DFT results

near-interface O vacancy at Al2O3 on cation-terminated In0.5Ga0.5As(001), 4.5 Å into the amorphous Al2O3 from interface 2, the lower cation-terminated (001) face of In0.5Ga0.5As against Al2O3, at a site bonded to 3 Al by r²SCAN (remark: one site in one model; one charge is only metastable; a lower structure may be missing; the same calculation in HSE06 missed its lab check) -> transition level above valence band of In0.5Ga0.5As (+2/0) 1.77 eV